DFT results

When the exchange reaction TiBr4(g) + Al(C2H5)3(g) → Ti(C2H5)Br3(g) + Al(C2H5)2Br(g) is calculated with transition-state theory with Eckart tunneling on PBE0-D3(BJ)//ωB97X-D3(BJ) (remark: not checked against measurements; overstated, as the saddle lies below the reactants), the log10 of the high-pressure-limit rate constant (cm³ molecule⁻¹ s⁻¹) at 100 °C is -13.4, the log10 of the high-pressure-limit rate constant (cm³ molecule⁻¹ s⁻¹) at 200 °C is -13.9, the log10 of the high-pressure-limit rate constant (cm³ molecule⁻¹ s⁻¹) at 300 °C is -14.2 and the log10 of the high-pressure-limit rate constant (cm³ molecule⁻¹ s⁻¹) at 400 °C is -14.4.
We ran transition-state theory with Eckart tunneling on PBE0-D3(BJ)//ωB97X-D3(BJ) on the exchange reaction SiH(CH3)3(g) + Al(CH3)3(g) → Si(CH3)4(g) + AlH(CH3)2(g) (remark: not checked against measurements) and found that its log10 of the high-pressure-limit rate constant (cm³ molecule⁻¹ s⁻¹) at 100 °C is -27.1, its log10 of the high-pressure-limit rate constant (cm³ molecule⁻¹ s⁻¹) at 200 °C is -24.6, its log10 of the high-pressure-limit rate constant (cm³ molecule⁻¹ s⁻¹) at 300 °C is -22.9 and its log10 of the high-pressure-limit rate constant (cm³ molecule⁻¹ s⁻¹) at 400 °C is -21.7.
When the gas-phase protolysis MoH2Cp2 + N2H4 → MoH2(NH2NH)Cp + CpH is calculated with transition-state theory with Eckart tunneling on ωB97M-V//ωB97X-D3(BJ) (remark: this method missed its lab check on rates), the log10 of the high-pressure-limit rate constant (cm³ molecule⁻¹ s⁻¹) at 100 °C is -37.0, the log10 of the high-pressure-limit rate constant (cm³ molecule⁻¹ s⁻¹) at 200 °C is -32.3, the log10 of the high-pressure-limit rate constant (cm³ molecule⁻¹ s⁻¹) at 300 °C is -29.1 and the log10 of the high-pressure-limit rate constant (cm³ molecule⁻¹ s⁻¹) at 400 °C is -26.9.
We ran transition-state theory with Eckart tunneling on PW6B95-D3(BJ)//ωB97X-D3(BJ) on the gas-phase protolysis Al(CH3)3 + H2O2 → Al(CH3)2(OOH) + CH4 (remark: the same calculation in ωB97M-V missed its lab check on rates; overstated, as the saddle lies below the reactants) and found that its log10 of the high-pressure-limit rate constant (cm³ molecule⁻¹ s⁻¹) at 100 °C is -13.4, its log10 of the high-pressure-limit rate constant (cm³ molecule⁻¹ s⁻¹) at 200 °C is -13.4, its log10 of the high-pressure-limit rate constant (cm³ molecule⁻¹ s⁻¹) at 300 °C is -13.4 and its log10 of the high-pressure-limit rate constant (cm³ molecule⁻¹ s⁻¹) at 400 °C is -13.4.
We ran transition-state theory with Eckart tunneling on CCSD(T)//ωB97X-D3(BJ) on the exchange reaction In(CH3)3(g) + SiH2Cl2(g) → In(CH3)2Cl(g) + SiH2ClCH3(g) (remark: not checked against measurements; its basis overbinds saddles with such heavy atoms, so the barrier is probably too low) and found that its log10 of the high-pressure-limit rate constant (cm³ molecule⁻¹ s⁻¹) at 100 °C is -26.2, its log10 of the high-pressure-limit rate constant (cm³ molecule⁻¹ s⁻¹) at 200 °C is -24.0, its log10 of the high-pressure-limit rate constant (cm³ molecule⁻¹ s⁻¹) at 300 °C is -22.4 and its log10 of the high-pressure-limit rate constant (cm³ molecule⁻¹ s⁻¹) at 400 °C is -21.3.
We ran transition-state theory with Eckart tunneling on r²SCAN-D4//ωB97X-D3(BJ) on the gas-phase reaction HN(CH3)2 + Si(NH2)4 → NH3 + Si(NH2)3(N(CH3)2) (second reactant: a molecular model of an amino group; surface modeled: silicon nitride) (remark: not checked against measurements; part of the path wasn't followed, so the barrier may be higher) and found that its log10 of the high-pressure-limit rate constant (cm³ molecule⁻¹ s⁻¹) at 100 °C is -27.8, its log10 of the high-pressure-limit rate constant (cm³ molecule⁻¹ s⁻¹) at 200 °C is -25.2, its log10 of the high-pressure-limit rate constant (cm³ molecule⁻¹ s⁻¹) at 300 °C is -23.4 and its log10 of the high-pressure-limit rate constant (cm³ molecule⁻¹ s⁻¹) at 400 °C is -22.1.
We ran transition-state theory with Eckart tunneling on r²SCAN-D4//ωB97X-D3(BJ) on the exchange reaction SiF4(g) + BH3(g) → SiHF3(g) + BH2F(g) (remark: not checked against measurements) and found that its log10 of the high-pressure-limit rate constant (cm³ molecule⁻¹ s⁻¹) at 100 °C is -19.8, its log10 of the high-pressure-limit rate constant (cm³ molecule⁻¹ s⁻¹) at 200 °C is -18.3, its log10 of the high-pressure-limit rate constant (cm³ molecule⁻¹ s⁻¹) at 300 °C is -17.3 and its log10 of the high-pressure-limit rate constant (cm³ molecule⁻¹ s⁻¹) at 400 °C is -16.6.
When the oxidative addition reaction [Rh(acac)] + CH4 → [RhH(acac)(CH3)] in the gas phase (acac: acetylacetonate) is calculated with transition-state theory with Eckart tunneling on PW6B95-D3(BJ)//ωB97X-D3(BJ) (remark: the same calculation in ωB97M-V missed its lab check on rates; a ground state's spin is unsure; needs a change of spin, so may be far slower; overstated, as the saddle lies below the reactants; may be far slower at low pressure), the log10 of the singlet-channel high-pressure limiting rate coefficient in cm³ molecule⁻¹ s⁻¹ at 100 °C is -11.8, the log10 of the singlet-channel high-pressure limiting rate coefficient in cm³ molecule⁻¹ s⁻¹ at 200 °C is -12.1, the log10 of the singlet-channel high-pressure limiting rate coefficient in cm³ molecule⁻¹ s⁻¹ at 300 °C is -12.3 and the log10 of the singlet-channel high-pressure limiting rate coefficient in cm³ molecule⁻¹ s⁻¹ at 400 °C is -12.4.
We ran transition-state theory with Eckart tunneling on ωB97M-V//ωB97X-D3(BJ) on the gas-phase reaction Hf(CH3O)3Cp + Si(OH)2(OSiH3)2 → Hf(OSi(OH)(OSiH3)2)(CH3O)3 + CpH (second reactant: a molecular model of a geminal silanol; surface modeled: silica) (remark: not checked against measurements) and found that its log10 of the high-pressure-limit rate constant (cm³ molecule⁻¹ s⁻¹) at 100 °C is -21.0, its log10 of the high-pressure-limit rate constant (cm³ molecule⁻¹ s⁻¹) at 200 °C is -20.5, its log10 of the high-pressure-limit rate constant (cm³ molecule⁻¹ s⁻¹) at 300 °C is -20.1 and its log10 of the high-pressure-limit rate constant (cm³ molecule⁻¹ s⁻¹) at 400 °C is -19.8.
When NbF5 + N2H4 → Nb(NH2NH)F4 + HF (gas-phase protonolysis) is calculated with transition-state theory with Eckart tunneling on ωB97M-V//ωB97X-D3(BJ) (remark: this method missed its lab check on rates; the pair may be trapped as a complex), the log10 of the high-pressure-limit rate constant (cm³ molecule⁻¹ s⁻¹) at 100 °C is -17.3, the log10 of the high-pressure-limit rate constant (cm³ molecule⁻¹ s⁻¹) at 200 °C is -16.8, the log10 of the high-pressure-limit rate constant (cm³ molecule⁻¹ s⁻¹) at 300 °C is -16.4 and the log10 of the high-pressure-limit rate constant (cm³ molecule⁻¹ s⁻¹) at 400 °C is -16.1.
We ran transition-state theory with Eckart tunneling on PBE0-D3(BJ)//ωB97X-D3(BJ) on the gas-phase reaction HfCpCl3 + cyclo[OSiH2OSiH2OSiH2] → Hf(OSiH2OSiH2OSiH2Cl)CpCl2 (second reactant: a molecular model of a siloxane ring of three Si; surface modeled: silica) (remark: not checked against measurements) and found that its log10 of the high-pressure-limit rate constant (cm³ molecule⁻¹ s⁻¹) at 100 °C is -23.9, its log10 of the high-pressure-limit rate constant (cm³ molecule⁻¹ s⁻¹) at 200 °C is -22.3, its log10 of the high-pressure-limit rate constant (cm³ molecule⁻¹ s⁻¹) at 300 °C is -21.2 and its log10 of the high-pressure-limit rate constant (cm³ molecule⁻¹ s⁻¹) at 400 °C is -20.4.
We ran transition-state theory with Eckart tunneling on PW6B95-D3(BJ)//ωB97X-D3(BJ) on the gas-phase reaction Al(CH3CH(CH3)O)(CH3)2 + SiH(OSiH3)3 → AlH(CH3CH(CH3)O)(CH3) + Si(CH3)(OSiH3)3 (second reactant: a molecular model of a hydride; surface modeled: silica) (remark: not checked against measurements) and found that its log10 of the high-pressure-limit rate constant (cm³ molecule⁻¹ s⁻¹) at 100 °C is -29.0, its log10 of the high-pressure-limit rate constant (cm³ molecule⁻¹ s⁻¹) at 200 °C is -26.6, its log10 of the high-pressure-limit rate constant (cm³ molecule⁻¹ s⁻¹) at 300 °C is -25.0 and its log10 of the high-pressure-limit rate constant (cm³ molecule⁻¹ s⁻¹) at 400 °C is -23.8.
We ran transition-state theory with Eckart tunneling on ωB97M-V//ωB97X-D3(BJ) on the gas-phase reaction Hf(N(CH3)2)3Cp + Si(NH2)4 → Hf(NHSi(NH2)3)(N(CH3)2)3 + CpH (second reactant: a molecular model of an amino group; surface modeled: silicon nitride) (remark: not checked against measurements; another of the model's groups binds in the highest saddle, which may lie too low) and found that its log10 of the high-pressure-limit rate constant (cm³ molecule⁻¹ s⁻¹) at 100 °C is -26.1, its log10 of the high-pressure-limit rate constant (cm³ molecule⁻¹ s⁻¹) at 200 °C is -24.2, its log10 of the high-pressure-limit rate constant (cm³ molecule⁻¹ s⁻¹) at 300 °C is -22.8 and its log10 of the high-pressure-limit rate constant (cm³ molecule⁻¹ s⁻¹) at 400 °C is -21.9.
When the gas-phase reaction Mo(N(CH3)2)4 + SiH3OH → Mo(N(CH3)2)3(OSiH3) + HN(CH3)2 (second reactant: a molecular model of a lone silanol, in its smallest model; surface modeled: silica) is calculated with transition-state theory with Eckart tunneling on ωB97M-V//ωB97X-D3(BJ) (remark: not checked against measurements; overstated, as the saddle lies below the reactants), the log10 of the high-pressure-limit rate constant (cm³ molecule⁻¹ s⁻¹) at 100 °C is -13.1, the log10 of the high-pressure-limit rate constant (cm³ molecule⁻¹ s⁻¹) at 200 °C is -13.5, the log10 of the high-pressure-limit rate constant (cm³ molecule⁻¹ s⁻¹) at 300 °C is -13.7 and the log10 of the high-pressure-limit rate constant (cm³ molecule⁻¹ s⁻¹) at 400 °C is -13.8.
We ran transition-state theory with Eckart tunneling on PW6B95-D3(BJ)//ωB97X-D3(BJ) on the gas-phase abstraction Ru(dmbd)(CO)3 + H → Ru(CH3C(CH2)C(CH2)CH2)(CO)3 + H2 (dmbd: 2,3-dimethylbutadiene) (remark: not checked against measurements) and found that its log10 of the high-pressure-limit rate constant (cm³ molecule⁻¹ s⁻¹) at 100 °C is -14.0, its log10 of the high-pressure-limit rate constant (cm³ molecule⁻¹ s⁻¹) at 200 °C is -13.3, its log10 of the high-pressure-limit rate constant (cm³ molecule⁻¹ s⁻¹) at 300 °C is -12.9 and its log10 of the high-pressure-limit rate constant (cm³ molecule⁻¹ s⁻¹) at 400 °C is -12.5.
When the gas-phase silylation SiH2I2 + Si2H6 → SiH3SiH2I + SiH3I is calculated with transition-state theory with Eckart tunneling on PW6B95-D3(BJ)//ωB97X-D3(BJ) (remark: not checked against measurements), the log10 of the high-pressure-limit rate constant (cm³ molecule⁻¹ s⁻¹) at 100 °C is -41.9, the log10 of the high-pressure-limit rate constant (cm³ molecule⁻¹ s⁻¹) at 200 °C is -36.1, the log10 of the high-pressure-limit rate constant (cm³ molecule⁻¹ s⁻¹) at 300 °C is -32.2 and the log10 of the high-pressure-limit rate constant (cm³ molecule⁻¹ s⁻¹) at 400 °C is -29.5.
We ran transition-state theory with Eckart tunneling on PW6B95-D3(BJ)//ωB97X-D3(BJ) on the gas-phase reaction SiCl3(CH2CH2CH3) + Si(OH)(CH3)(OSiH3)2 → Si(CH3)(OSiH3)2(OSiCl2(CH2CH2CH3)) + HCl (second reactant: a molecular model of a silanol beside a methyl; surface modeled: a low-k organosilicate) (remark: not checked against measurements; part of the path wasn't followed, so the barrier may be higher) and found that its log10 of the high-pressure-limit rate constant (cm³ molecule⁻¹ s⁻¹) at 100 °C is -23.8, its log10 of the high-pressure-limit rate constant (cm³ molecule⁻¹ s⁻¹) at 200 °C is -22.5, its log10 of the high-pressure-limit rate constant (cm³ molecule⁻¹ s⁻¹) at 300 °C is -21.6 and its log10 of the high-pressure-limit rate constant (cm³ molecule⁻¹ s⁻¹) at 400 °C is -21.0.
When the gas-phase reaction HfI4 + Si(NH2)(OSiH3)3 → Hf(NH2)I3 + SiI(OSiH3)3 (second reactant: a molecular model of an amino group on oxide; surface modeled: silicon oxynitride) is calculated with transition-state theory with Eckart tunneling on ωB97M-V//ωB97X-D3(BJ) (remark: not checked against measurements; the pair has a much lower bound form, so the molecule may stay on the site instead; another of the model's groups binds in the highest saddle, which may lie too low), the log10 of the high-pressure-limit rate constant (cm³ molecule⁻¹ s⁻¹) at 100 °C is -20.4, the log10 of the high-pressure-limit rate constant (cm³ molecule⁻¹ s⁻¹) at 200 °C is -19.8, the log10 of the high-pressure-limit rate constant (cm³ molecule⁻¹ s⁻¹) at 300 °C is -19.4 and the log10 of the high-pressure-limit rate constant (cm³ molecule⁻¹ s⁻¹) at 400 °C is -19.1.
We ran transition-state theory with Eckart tunneling on CCSD(T)//ωB97X-D3(BJ) on the gas-phase ligand exchange VOCl3 + BH3 → VH(O)Cl2 + BH2Cl (remark: not checked against measurements; overstated, as the saddle lies below the reactants; its basis overbinds saddles with such heavy atoms, so the barrier is probably too low) and found that its log10 of the high-pressure-limit rate constant (cm³ molecule⁻¹ s⁻¹) at 100 °C is -12.8, its log10 of the high-pressure-limit rate constant (cm³ molecule⁻¹ s⁻¹) at 200 °C is -12.7, its log10 of the high-pressure-limit rate constant (cm³ molecule⁻¹ s⁻¹) at 300 °C is -12.9 and its log10 of the high-pressure-limit rate constant (cm³ molecule⁻¹ s⁻¹) at 400 °C is -12.9.
We ran transition-state theory with Eckart tunneling on r²SCAN-D4//ωB97X-D3(BJ) on the exchange reaction TiI4(g) + SiH2Cl2(g) → TiClI3(g) + SiH2ClI(g) (remark: not checked against measurements) and found that its log10 of the high-pressure-limit rate constant (cm³ molecule⁻¹ s⁻¹) at 100 °C is -29.6, its log10 of the high-pressure-limit rate constant (cm³ molecule⁻¹ s⁻¹) at 200 °C is -26.4, its log10 of the high-pressure-limit rate constant (cm³ molecule⁻¹ s⁻¹) at 300 °C is -24.3 and its log10 of the high-pressure-limit rate constant (cm³ molecule⁻¹ s⁻¹) at 400 °C is -22.8.
We ran transition-state theory with Eckart tunneling on PW6B95-D3(BJ)//ωB97X-D3(BJ) on the gas-phase abstraction Ir(EtCp)(cod) + CH3 → Ir(cyclo[CH2CH2CHCHCH2CHCHCH])(EtCp) + CH4 (cod: 1,5-cyclooctadiene) (remark: not checked against measurements) and found that its log10 of the high-pressure-limit rate constant (cm³ molecule⁻¹ s⁻¹) at 100 °C is -16.1, its log10 of the high-pressure-limit rate constant (cm³ molecule⁻¹ s⁻¹) at 200 °C is -15.6, its log10 of the high-pressure-limit rate constant (cm³ molecule⁻¹ s⁻¹) at 300 °C is -15.2 and its log10 of the high-pressure-limit rate constant (cm³ molecule⁻¹ s⁻¹) at 400 °C is -14.8.
We ran transition-state theory with Eckart tunneling on PBE0-D3(BJ)//ωB97X-D3(BJ) on the gas-phase reaction Hf(CH3O)3Cp + Si(OH)(NH2)3 → Hf(OSi(NH2)3)(CH3O)2Cp + CH3OH (second reactant: a molecular model of a silanol on nitride; surface modeled: silicon nitride) (remark: not checked against measurements; overstated, as the saddle lies below the reactants) and found that its log10 of the high-pressure-limit rate constant (cm³ molecule⁻¹ s⁻¹) at 100 °C is -13.1, its log10 of the high-pressure-limit rate constant (cm³ molecule⁻¹ s⁻¹) at 200 °C is -14.0, its log10 of the high-pressure-limit rate constant (cm³ molecule⁻¹ s⁻¹) at 300 °C is -14.6 and its log10 of the high-pressure-limit rate constant (cm³ molecule⁻¹ s⁻¹) at 400 °C is -14.9.
We ran transition-state theory with Eckart tunneling on r²SCAN-D4//ωB97X-D3(BJ) on the reaction HfCl4(g) + SiH4(g) → Hf(SiH3)Cl3(g) + HCl(g) (remark: not checked against measurements) and found that its log10 of the high-pressure-limit rate constant (cm³ molecule⁻¹ s⁻¹) at 100 °C is -39.0, its log10 of the high-pressure-limit rate constant (cm³ molecule⁻¹ s⁻¹) at 200 °C is -33.2, its log10 of the high-pressure-limit rate constant (cm³ molecule⁻¹ s⁻¹) at 300 °C is -29.5 and its log10 of the high-pressure-limit rate constant (cm³ molecule⁻¹ s⁻¹) at 400 °C is -26.8.
We ran transition-state theory with Eckart tunneling on PBE0-D3(BJ)//ωB97X-D3(BJ) (ωB97X-V for some structures) on the gas-phase reaction MoOF4 + Si(OH)2(OSiH3)2 → MoO(OSi(OH)(OSiH3)2)F3 + HF (second reactant: a molecular model of a geminal silanol; surface modeled: silica) (remark: not checked against measurements) and found that its log10 of the high-pressure-limit rate constant (cm³ molecule⁻¹ s⁻¹) at 100 °C is -16.7, its log10 of the high-pressure-limit rate constant (cm³ molecule⁻¹ s⁻¹) at 200 °C is -16.6, its log10 of the high-pressure-limit rate constant (cm³ molecule⁻¹ s⁻¹) at 300 °C is -16.5 and its log10 of the high-pressure-limit rate constant (cm³ molecule⁻¹ s⁻¹) at 400 °C is -16.4.
We ran transition-state theory with Eckart tunneling on PBE0-D3(BJ)//ωB97X-D3(BJ) on the gas-phase reaction HfI4 + SiF(OH)(OSiH3)2 → Hf(OSiF(OSiH3)2)I3 + HI (second reactant: a molecular model of a silanol beside a fluoride; surface modeled: silica) (remark: not checked against measurements; another of the model's groups binds in the highest saddle, which may lie too low) and found that its log10 of the high-pressure-limit rate constant (cm³ molecule⁻¹ s⁻¹) at 100 °C is -17.1, its log10 of the high-pressure-limit rate constant (cm³ molecule⁻¹ s⁻¹) at 200 °C is -17.1, its log10 of the high-pressure-limit rate constant (cm³ molecule⁻¹ s⁻¹) at 300 °C is -17.0 and its log10 of the high-pressure-limit rate constant (cm³ molecule⁻¹ s⁻¹) at 400 °C is -16.9.
When WCl5 + CH3OH → W(CH3O)Cl4 + HCl (gas-phase protonolysis) is calculated with transition-state theory with Eckart tunneling on r²SCAN-D4//ωB97X-D3(BJ) (remark: the same calculation in ωB97M-V missed its lab check on rates; overstated, as the saddle lies below the reactants; strong spin-orbit coupling is left out), the log10 of the high-pressure-limit rate constant (cm³ molecule⁻¹ s⁻¹) at 100 °C is -11.6, the log10 of the high-pressure-limit rate constant (cm³ molecule⁻¹ s⁻¹) at 200 °C is -12.1, the log10 of the high-pressure-limit rate constant (cm³ molecule⁻¹ s⁻¹) at 300 °C is -12.3 and the log10 of the high-pressure-limit rate constant (cm³ molecule⁻¹ s⁻¹) at 400 °C is -12.5.
We ran transition-state theory with Eckart tunneling on ωB97M-V//ωB97X-D3(BJ) on the gas-phase ligand exchange ScCl3 + SiH2Cl2 → ScHCl2 + SiHCl3 (remark: not checked against measurements; in ωB97M-V at 300 °C it's limited by the products' separation, so only an upper bound) and found that its log10 of the high-pressure-limit rate constant (cm³ molecule⁻¹ s⁻¹) at 100 °C is -25.9, its log10 of the high-pressure-limit rate constant (cm³ molecule⁻¹ s⁻¹) at 200 °C is -22.3, its log10 of the high-pressure-limit rate constant (cm³ molecule⁻¹ s⁻¹) at 300 °C is -20.0 and its log10 of the high-pressure-limit rate constant (cm³ molecule⁻¹ s⁻¹) at 400 °C is -18.9.
When the exchange reaction SiHCl3(g) + AlCl3(g) → SiCl4(g) + AlHCl2(g) is calculated with transition-state theory with Eckart tunneling on PW6B95-D3(BJ)//ωB97X-D3(BJ) (remark: not checked against measurements), the log10 of the high-pressure-limit rate constant (cm³ molecule⁻¹ s⁻¹) at 100 °C is -25.7, the log10 of the high-pressure-limit rate constant (cm³ molecule⁻¹ s⁻¹) at 200 °C is -23.4, the log10 of the high-pressure-limit rate constant (cm³ molecule⁻¹ s⁻¹) at 300 °C is -21.9 and the log10 of the high-pressure-limit rate constant (cm³ molecule⁻¹ s⁻¹) at 400 °C is -20.8.
When the reaction Al(C2H5)3(g) + SiH4(g) → Al(C2H5)2(SiH3)(g) + C2H6(g) is calculated with transition-state theory with Eckart tunneling on PW6B95-D3(BJ)//ωB97X-D3(BJ) (remark: not checked against measurements), the log10 of the high-pressure-limit rate constant (cm³ molecule⁻¹ s⁻¹) at 100 °C is -27.9, the log10 of the high-pressure-limit rate constant (cm³ molecule⁻¹ s⁻¹) at 200 °C is -24.8, the log10 of the high-pressure-limit rate constant (cm³ molecule⁻¹ s⁻¹) at 300 °C is -22.7 and the log10 of the high-pressure-limit rate constant (cm³ molecule⁻¹ s⁻¹) at 400 °C is -21.2.
We ran transition-state theory with Eckart tunneling on PW6B95-D3(BJ)//ωB97X-D3(BJ) on the gas-phase protolysis NbCl5 + (CH3)3CNH2 → Nb((CH3)3CNH)Cl4 + HCl (remark: the same calculation in ωB97M-V missed its lab check on rates) and found that its log10 of the high-pressure-limit rate constant (cm³ molecule⁻¹ s⁻¹) at 100 °C is -19.8, its log10 of the high-pressure-limit rate constant (cm³ molecule⁻¹ s⁻¹) at 200 °C is -18.8, its log10 of the high-pressure-limit rate constant (cm³ molecule⁻¹ s⁻¹) at 300 °C is -18.1 and its log10 of the high-pressure-limit rate constant (cm³ molecule⁻¹ s⁻¹) at 400 °C is -17.6.
When the gas-phase ligand exchange BBr3 + BH3 → BHBr2 + BH2Br is calculated with transition-state theory with Eckart tunneling on CCSD(T)//ωB97X-D3(BJ) (remark: not checked against measurements; overstated, as the saddle lies below the reactants; its basis overbinds saddles with such heavy atoms, so the barrier is probably too low), the log10 of the high-pressure-limit rate constant (cm³ molecule⁻¹ s⁻¹) at 100 °C is -12.0, the log10 of the high-pressure-limit rate constant (cm³ molecule⁻¹ s⁻¹) at 200 °C is -12.1, the log10 of the high-pressure-limit rate constant (cm³ molecule⁻¹ s⁻¹) at 300 °C is -12.2 and the log10 of the high-pressure-limit rate constant (cm³ molecule⁻¹ s⁻¹) at 400 °C is -12.2.
When the gas-phase oxidative-addition pathway from MoCl4 + N2H4 to Mo(NH2)2Cl4 is calculated with transition-state theory with Eckart tunneling on PW6B95-D3(BJ)//ωB97X-D3(BJ) (remark: the same calculation in ωB97M-V missed its lab check on rates; needs a change of spin, so may be far slower; may be far slower at low pressure), the log₁₀ k∞ at 100 °C (triplet PES, k∞ in cm³ molec⁻¹ s⁻¹) is -21.4, the log₁₀ k∞ at 200 °C (triplet PES, k∞ in cm³ molec⁻¹ s⁻¹) is -19.9, the log₁₀ k∞ at 300 °C (triplet PES, k∞ in cm³ molec⁻¹ s⁻¹) is -18.9 and the log₁₀ k∞ at 400 °C (triplet PES, k∞ in cm³ molec⁻¹ s⁻¹) is -18.1.